Compound & System & Functional & Remark & Intensity-weighted average harmonic wavenumber [cm-1] \\
\hline
α-cristobalite SiO2(101) with 4.9 single silanols per nm² & band of the antisymmetric deformation of CH3 bonded to In (4 modes per cell) at the reacting site after the step O-SiMe3* + InMe3 → O-InMe2* + SiMe4 (earlier: SiMe3(NMe2) binds at O-H and loses NMe2 as HNMe2), 1.6 nm² cell & rev-vdW-DF2 & such values missed their lab check in r2SCAN+rVV10; the product may have lower forms & 1404 \\